DFT results

barium cadmium sulfide (BaCdS₂) (No. 62), (0 0 1) surface plane, 6.9 Å film
functional: DFT (PBEsol)
E_vac − E_CBM: 3.79 eV

YAgS2 (P3m1), (11-20) surface, 4.0 Å film
functional: vdW-DF3-opt1
E_vac − E_CBM: 3.61 eV

InAlO3, (100) film, about 10 Å thick (on the ordered crystal's own axes), with Se for the outermost O
functional: DFT (LDA)
E_vac − E_CBM: 4.83 eV

thulium vanadate (No. 141), (1 1 0) surface plane, 5.0 Å film
functional: hybrid DFT (HSE06)
E_vac − E_CBM: 4.07 eV